Computed values

When aqueous NH3-assisted H2O2 oxidation of the Ge-H bond of Ge(GeH3)3-H, a cluster model for germanium (3 further explicit waters, etchant at 1 mol/L, its parts already together, one-step oxidation) is calculated with ωB97M-V/C-PCM//B3LYP-D4 (remark: this method missed its lab check; the change with temperature is unreliable; probably too high, as this functional overestimates saddles with a long O-O bond; ωB97M-V's barriers for Ge and SiGe are far above those from measured etch rates), the log10 of the Eyring rate per bond in s⁻¹ (80 °C, 1 mol/L of preassociated etchant) is -13.9.

We ran ωB97M-V/C-PCM//B3LYP-D4 on Sn–O bond cleavage in the Sn(OH)3–OGa(OH)2(H2O) cluster (model of oxides of In, Ga, Zn or Sn such as IGZO or ITO) by aqueous HF2⁻ (3 further explicit waters, etchant at 1 mol/L, a path on which the metal first binds the new group) (remark: this method missed its lab check; the change with temperature is unreliable; the metal has fewer neighbors than in many solids, so may react far more easily than its film; the metal may hold too few waters; ωB97M-V's barriers on metals are below measured ones; forms with a further bridge, which can be much lower, were left out) and found that its log10 of the Eyring rate per bond in s⁻¹ (80 °C, 1 mol/L of etchant) is 7.1.

We ran PBE0-D3(BJ)/SMD//B3LYP-D4 on the acid hydrolysis of the P-O bond in PH(O)(OCH2CH3)-OCH2CH3 by aqueous H3O⁺ (3 further explicit waters, etchant at 1 mol/L, associative path) (remark: this method missed its lab check; the change with temperature is unreliable; probably too high, as the hydronium must stay beside the bond) and found that its log10 of the Eyring rate per bond in s⁻¹ (80 °C, 1 mol/L of etchant) is -6.5.

We ran LC-ωPBE-D3(BJ)/SMD//B3LYP-D4 on water-induced Si–Cl bond scission in the Si(SiH3)3–Cl cluster model of post-halogen-etch Si in aqueous media (2 further explicit waters, in pure water, associative path) (remark: this method missed its lab check; the change with temperature is unreliable) and found that its log10 of the Eyring rate per bond in s⁻¹ (80 °C, in pure water) is 6.5 and its log10 of the Eyring rate per bond in s⁻¹ (160 °C, in pure water) is 6.1.